Simulation summary

Within B1WC, AgBiIn2Se2 [#119] is found to have a computed band gap of 0.00 eV.

Within DFT-LDA, O4PdPtRb2 [#38] (+2.4% (100) biaxial strain, out-of-plane dimension fixed) is found to have a computed band gap of 0.00 eV.

Within GGA-PBEsol, HfLi4Zn [F-43m] is found to have a computed band gap of 0.00 eV.

CuNi2Se6 [#12] was studied in r2SCAN+D3(BJ), where its computed band gap equals 0.00 eV.

HgSSnTe [#11] was studied in r2SCAN meta-GGA, where its computed band gap equals 0.00 eV.

In experiments on unstrained NaO3Sb (ilmenite, R-3), the band gap is 3.6 eV. Within HSE06@PBE, NaO3Sb [#63] (uniaxial [010] strain of -2%) is found to have a computed band gap of 2.67 eV.

GeV5 [#189] was studied in HISS, where its computed band gap equals 0.00 eV.

Within optB88-vdW, CuIr2Zr3 [#65] is found to have a computed band gap of 0.00 eV.

Within vdW-DF-cx, AlKO6Zr2 [#47] is found to have a computed band gap of 2.19 eV.

CdGe2O2Cl2 [C2/m] (on the lattice of CdSn2O2Cl2) was studied in r2SCAN+rVV10, where its computed band gap equals 2.75 eV.

Within PBEsol+DMFT, ζ-FeZn13 (biaxially strained by -1.2% in the (001) plane) is found to have a computed band gap of 0.00 eV.

Within HSE12, Ag4Co3Sr2 [#69] (remark: not the ground state) is found to have a computed band gap of 0.00 eV.

C6H10N2O4 [#72] (external pressure of 2 GPa) was studied in optB86b-vdW, where its computed band gap equals 1.45 eV.

Within LC-ωPBE, Bi4SiTe7 [#164] (biaxially strained by -0.75% in the (0001) plane) is found to have a computed band gap of 4.61 eV.

Within DFT-LDA, AlCo3Nb2 [#123] (+4.5% (110) biaxial strain, out-of-plane dimension fixed) is found to have a computed band gap of 0.00 eV.

Within rSCAN, VNb2WSi4 [Pmmm] (at 12 GPa) is found to have a computed band gap of 0.00 eV.

Within r2SCAN+rVV10, wolframite InTaO4 [P2/c] is found to have a computed band gap of 4.20 eV.

Experimentally, S2Ti (CdI2 type, P-3m1) has a band gap of 0.3 eV (single crystal). Within vdW-DF2, S2Ti [#205] is found to have a computed band gap of 0.00 eV.

Within HSE12s, L12 Pd3Ti (uniaxial [111] strain of -1.2%) is found to have a computed band gap of 0.00 eV.

Mo2Se8TaV [#156] (uniaxial [11-20] strain of +1.5%) was studied in HSEsol, where its computed band gap equals 0.00 eV.

Ag2BaSe2SiTe2 [#42] was studied in HSE12s, where its computed band gap equals 1.39 eV.

When unstrained GaAs0.2Sb0.8 (alloy, F-43m) is measured, the band gap is 0.68 eV (polycrystal, 300 K, optical). AsGa5Sb4 [#82] (biaxially strained by +1.5% in the (110) plane) was studied in r2SCAN meta-GGA, where its computed band gap equals 0.19 eV.

IrO6Ta2 [#164] was studied in rMS-RPBEl, where its computed band gap equals 0.00 eV.

Within r2SCAN meta-GGA, LuN2Nb [#194] is found to have a computed band gap of 0.30 eV.

Experiment gives unstrained O2Sn (phase not stated) a band gap of 3.5 eV (before swift heavy ion irradiation). pyrite-type O2Sn [#205] (strained +2.25% in shear between [110] and [001]) was studied in GW (G0W0@r2SCAN), where its computed band gap equals 2.63 eV.

LaScWO6 [P312] was studied in evGW@r2SCAN, where its computed band gap equals 5.87 eV.

Within HSE06 hybrid DFT, Co6FePt [#65] is found to have a computed band gap of 0.00 eV.

Within HSE06 hybrid DFT, AlInN3Sc [#156] (+2.4% axial strain along [0001] at fixed cross-section) is found to have a computed band gap of 1.85 eV.

Within rev-vdW-DF2, AgTi [#227] is found to have a computed band gap of 0.00 eV.

S3Se2Sn3Te [#156] (biaxially strained by +1.6% in the (0001) plane) was studied in M06-SX, where its computed band gap equals 0.00 eV.

AlInS3 [#161] (+2% (0001) biaxial strain, out-of-plane dimension fixed) was studied in HSE06@PBE, where its computed band gap equals 2.28 eV.

Ag8Cu2Mn [#12] was studied in HSE06 hybrid DFT, where its computed band gap equals 0.00 eV.